Within r²SCAN, an O atom (bonded to 2 In, 1 Ga and 1 Zn; to 1 In, 1 Ga and 1 Zn without the defect; 2.35 Å from the defect) at interstitial H (charge -1; as H on metal; nearest metals Zn at 1.7 Å, Ga at 1.8 Å, Zn at 2.2 Å, Ga at 2.9 Å and Ga at 3.1 Å) in amorphous InGaZnO4 of low density (5.53 g/cm³) (remark: not checked against measurements; a learned potential made the glass; usually not the lowest form at this charge; without the cell's charged background, about 0.2 eV higher per unit of positive charge; with the core hole its sign may differ) is found to have an initial-state O 1s binding-energy shift (relative to its element's mean in the defect-free film) of -0.24 eV and an initial-state O 1s binding-energy shift (relative to the same atom without the defect) of -0.31 eV.